DFT results

the transition state of the gas-phase oxidative addition WCp2 + Cl2 → WCp2Cl2 (triplet path) was studied in ωB97X-D3(BJ), where its modulus of the imaginary frequency ω‡ equals 24 cm-1, its Hirshfeld fragment charge (first reactant) equals -0.05 e and its excess of spin-up over spin-down electrons on the first reactant's atoms equals 1.99.

Within ωB97X-D3(BJ), the transition state of the gas-phase protolysis RhCl3 + (CH3)3CNH2 → Rh((CH3)3CNH)Cl2 + HCl (triplet path) is found to have a modulus of the imaginary frequency ω‡ of 376 cm-1, a Hirshfeld fragment charge (first reactant) of -0.13 e and an excess of spin-up over spin-down electrons on the first reactant's atoms of 1.71.

Within ωB97X-D3(BJ), the first-order saddle point on the gas-phase protolysis pathway from TaBr2F3 + HF to TaBrF4 + HBr (singlet path) is found to have a modulus of the imaginary frequency ω‡ of 675 cm-1 and a Hirshfeld fragment charge (first reactant) of 0.03 e.

the first-order saddle point on the gas-phase protolysis pathway from VCl4 + HI to VCl3I + HCl (doublet path) was studied in ωB97X-D3(BJ), where its modulus of the imaginary frequency ω‡ equals 438 cm-1, its Hirshfeld fragment charge (first reactant) equals 0.00 e and its excess of spin-up over spin-down electrons on the first reactant's atoms equals 0.99.

Within ωB97X-D3(BJ), the transition state of the gas-phase ligand exchange Pt(acac)2 + SiH2I2 → Pt(acac)I + SiH2IOC(CH3)(CHC(CH3)(O)) (singlet path; acac: acetylacetonate) is found to have a modulus of the imaginary frequency ω‡ of 118 cm-1 and a Hirshfeld fragment charge (first reactant) of -0.11 e.

Within ωB97X-D3(BJ), the saddle point for the gas-phase HfCl4 + BBr3 → HfBrCl3 + BBr2Cl ligand-exchange reaction (singlet path, step 2 of 2) is found to have a modulus of the imaginary frequency ω‡ of 33 cm-1, a Hf–Br distance for the extra bond between the two reactants of 2.74 Å, a Mayer bond order of the additional Hf–Br bond between the two reactants of 0.55 and a Hirshfeld fragment charge (first reactant) of -0.03 e.

the transition state for the gas-phase abstraction reaction Al(CH3)3 + O → Al(CH2)(CH3)2 + OH (triplet path) was studied in ωB97X-D3(BJ), where its modulus of the imaginary frequency ω‡ equals 1562 cm-1, its Al–O distance for the extra bond between the two reactants equals 1.78 Å, its Mayer bond order of the additional Al–O bond between the two reactants equals 0.97, its C–O distance for the extra bond between the two reactants equals 2.38 Å, its Mayer bond order of the additional C–O bond between the two reactants equals 0.13 and its Hirshfeld fragment charge (first reactant) equals 0.34 e.

the first transition state in the aqueous cleavage of the In-O bond of In(OH)2(H2O)-OSn(OH)3 (a cluster model of an oxide of In, Ga, Zn or Sn, such as IGZO or ITO) by HCl (3 further explicit waters, etchant at 1 mol/L, its parts already together, a path on which the metal first binds the new group; at this point: In-Cl forms) was studied in B3LYP-D4/C-PCM, where its modulus of the imaginary frequency ωi equals 57 cm-1.

Within B3LYP-D4/C-PCM, the first transition state in the aqueous cleavage of the Sn-O bond of Sn(OH)3-OIn(OH)2(H2O) (a cluster model of an oxide of In, Ga, Zn or Sn, such as IGZO or ITO) by H3PO4 (3 further explicit waters, etchant at 1 mol/L, a path on which the metal first binds the new group; at this point: Sn-O forms) is found to have a modulus of the imaginary frequency ωi of 54 cm-1 and an attack angle relative to the bond to the leaving group of 56 deg.

the transition state of the gas-phase ligand exchange NiH(tmeda)Cl + BH3 → NiH2(tmeda) + BH2Cl (triplet path, step 1 of 2; tmeda: tetramethylethylenediamine) was studied in ωB97X-D3(BJ), where its modulus of the imaginary frequency ω‡ equals 144 cm-1, its Hirshfeld fragment charge (first reactant) equals 0.01 e and its excess of spin-up over spin-down electrons on the first reactant's atoms equals 1.98.

Within ωB97X-D3(BJ), the transition state of the gas-phase ligand exchange Ta((CH3)3CN)(N(CH3)2)3 + SiH2Cl2 → TaH((CH3)3CN)(N(CH3)2)2 + SiHCl2N(CH3)2 (singlet path) is found to have a modulus of the imaginary frequency ω‡ of 147 cm-1 and a Hirshfeld fragment charge (first reactant) of 0.07 e.

the first-order saddle point on the gas-phase protolysis pathway from BCl3 + CH3CH2OH to BCl2OCH2CH3 + HCl (singlet path) was studied in ωB97X-D3(BJ), where its modulus of the imaginary frequency ω‡ equals 1044 cm-1 and its Hirshfeld fragment charge (first reactant) equals -0.21 e.